First-principles data

r2SCAN+rVV10 gives GeHg2S4 (space group #121) a shortest Ge–S bond length of 2.22 angstrom and a shortest Hg–S bond length of 2.55 angstrom. r2SCAN meta-GGA gives Ti6C3P (space group P21/m) a shortest Ti–C bond length of 2.09 angstrom and a shortest Ti–P bond length of 2.46 angstrom. r2SCAN meta-GGA predicts that Co2PtSe4 (space group #227) has a shortest Co–Se bond length of 2.38 angstrom and a shortest Pt–Se bond length of 2.42 angstrom. r2SCAN meta-GGA gives AtFr3O6Rb2 (space group #12) a shortest At–O bond length of 2.02 angstrom, a shortest Rb–O bond length of 2.90 angstrom and a shortest Fr–O bond length of 2.98 angstrom. r2SCAN meta-GGA predicts that W3Ni2N (space group P4132) has a shortest W–N bond length of 2.08 angstrom and a closest Ni–Ni contact distance of 2.47 angstrom. r2SCAN meta-GGA gives Ag2Ga2Sc (space group #166) a shortest Ag–Ga bond length of 2.65 angstrom and a shortest Sc–Ga bond length of 2.84 angstrom. r2SCAN meta-GGA predicts that Ni2PtZr5 (space group #140) has a closest Ni–Ni contact distance of 2.43 angstrom, a shortest Zr–Ni bond length of 2.61 angstrom and a shortest Zr–Pt bond length of 2.84 angstrom. r2SCAN meta-GGA gives CuLa3Ru (space group #2) a shortest La–Ru bond length of 2.56 angstrom and a closest Cu–Cu contact distance of 2.72 angstrom. r2SCAN+U gives CrCmO3 (space group #62) a shortest Cr–O bond length of 1.98 angstrom and a shortest Cm–O bond length of 2.33 angstrom. r2SCAN meta-GGA gives Ba2CaMoO6 (space group #12) a shortest Mo–O bond length of 1.92 angstrom, a shortest Ca–O bond length of 2.29 angstrom and a shortest Ba–O bond length of 2.76 angstrom. r2SCAN meta-GGA predicts that Ca8Pt2Si (space group Cm) has a shortest Ca–Pt bond length of 2.91 angstrom and a shortest Ca–Si bond length of 3.11 angstrom. r2SCAN+rVV10 predicts that CsKTl2Cl4 (space group P2/m) has a shortest Tl–Cl bond length of 3.15 angstrom, a shortest K–Cl bond length of 3.20 angstrom and a shortest Cs–Cl bond length of 3.33 angstrom.